First-principles data

gaseous LuBr3 (name: lutetium tribromide) was studied in PBE0-D3(BJ)//ωB97X-D3(BJ) (remark: not checked against measurements), where its vertical ionization energy equals 10.17 eV, its adiabatic ionization energy equals 9.84 eV, its vertical electron affinity equals 1.57 eV, its adiabatic electron affinity equals 1.67 eV and its anion vertical detachment energy equals 1.84 eV.

Within CCSD(T)//ωB97X-D3(BJ), gaseous InMe2Cl (name: chlorodimethylindium) (remark: not checked against measurements) is found to have a vertical ionization energy of 9.82 eV, an adiabatic ionization energy of 9.00 eV, an adiabatic electron affinity of 0.85 eV and an anion vertical detachment energy of 1.74 eV.

gaseous Ru(CO)4(SMe2) (name: tetracarbonyl(dimethyl sulfide)ruthenium) was studied in r2SCAN-D4//ωB97X-D3(BJ) (remark: not checked against measurements), where its vertical ionization energy equals 7.80 eV, its adiabatic ionization energy equals 6.94 eV, its adiabatic electron affinity (the anion is in loosely held pieces) equals 1.20 eV and its anion vertical detachment energy (the anion is in loosely held pieces) equals 3.06 eV.

Within r2SCAN-D4//ωB97X-D3(BJ), gaseous CF2=CFCH=CH2 (name: 1,1,2-trifluoro-1,3-butadiene) (remark: this method's mean absolute error is over its lab check's limit) is found to have a vertical ionization energy of 8.89 eV and an adiabatic electron affinity of 0.23 eV.

gaseous Sr(OH)2 (name: dihydroxostrontium) was studied in CCSD(T)//ωB97X-D3(BJ) (remark: not checked against measurements), where its vertical ionization energy equals 9.56 eV, its adiabatic ionization energy equals 8.59 eV, its vertical electron affinity equals 0.32 eV, its adiabatic electron affinity equals 0.45 eV and its anion vertical detachment energy equals 0.54 eV.

Within r2SCAN-D4//ωB97X-D3(BJ), gaseous CoCl2(tmeda) (name: dichloro(tetramethylethylenediamine)cobalt) (remark: not checked against measurements) is found to have a vertical ionization energy of 7.33 eV, an adiabatic ionization energy of 7.10 eV, a vertical electron affinity of 0.51 eV, an adiabatic electron affinity of 0.62 eV and an anion vertical detachment energy of 0.96 eV.

gaseous cyclohexene was studied in r2SCAN-D4//ωB97X-D3(BJ) (remark: this method's mean absolute error is over its lab check's limit), where its vertical ionization energy equals 8.80 eV.

Within ωB97M-V//ωB97X-D3(BJ), gaseous AlH(NEt2) (name: (diethylamido)hydridoaluminium) (remark: not checked against measurements) is found to have a vertical ionization energy of 7.13 eV, an adiabatic ionization energy of 5.91 eV, a vertical electron affinity of 0.65 eV, an adiabatic electron affinity of 1.17 eV and an anion vertical detachment energy of 1.43 eV.

gaseous NbF2Cl2 (name: dichlorodifluoroniobium) was studied in ωB97M-V//ωB97X-D3(BJ) (remark: not checked against measurements), where its vertical ionization energy equals 8.57 eV, its adiabatic ionization energy equals 8.15 eV and its vertical electron affinity equals 1.31 eV.

gaseous NbBr5 (name: niobium pentabromide) was studied in ωB97M-V//ωB97X-D3(BJ) (remark: not checked against measurements), where its vertical ionization energy equals 10.10 eV, its adiabatic ionization energy (the cation is rearranged) equals 9.21 eV and its vertical electron affinity equals 3.32 eV.

Within B2GP-PLYP-D3(BJ)//ωB97X-D3(BJ), gaseous Cu(NMe2)2 (name: bis(dimethylamido)copper) (remark: not checked against measurements; the double hybrid and the other functionals disagree) is found to have a vertical ionization energy of 5.84 eV, a vertical electron affinity of 2.03 eV and an adiabatic electron affinity of 2.31 eV.

Within B2GP-PLYP-D3(BJ)//ωB97X-D3(BJ), gaseous NbO2F (name: fluorodioxoniobium) (remark: not checked against measurements; spin-contaminated) is found to have a vertical ionization energy of 11.49 eV.

gaseous TaF4(OSiMe3) (name: tetrafluoro(trimethylsiloxo)tantalum) was studied in PBE0-D3(BJ)//ωB97X-D3(BJ) (remark: not checked against measurements), where its vertical ionization energy equals 10.83 eV, its adiabatic ionization energy (the cation is rearranged) equals 9.55 eV, its adiabatic electron affinity equals 0.68 eV and its anion vertical detachment energy equals 2.15 eV.

gaseous GaMeCl (name: chloro(methyl)gallium) was studied in B2GP-PLYP-D3(BJ)//ωB97X-D3(BJ) (remark: not checked against measurements), where its vertical ionization energy equals 8.06 eV, its adiabatic ionization energy equals 6.94 eV, its vertical electron affinity equals 1.34 eV, its adiabatic electron affinity equals 1.83 eV and its anion vertical detachment energy equals 2.21 eV.

Within ωB97M-V//ωB97X-D3(BJ), gaseous W(OMe)3 (name: trimethoxotungsten) (remark: not checked against measurements) is found to have a vertical ionization energy of 6.34 eV, an adiabatic ionization energy of 5.41 eV, an adiabatic electron affinity of 0.23 eV and an anion vertical detachment energy of 0.60 eV.

gaseous Ir(OAc) (name: (acetato)iridium) was studied in ωB97M-V//ωB97X-D3(BJ) (remark: not checked against measurements; a ground state's spin is unsure; not a one-electron transition, so may not be a spectrum's first strong band), where its vertical ionization energy equals 8.07 eV.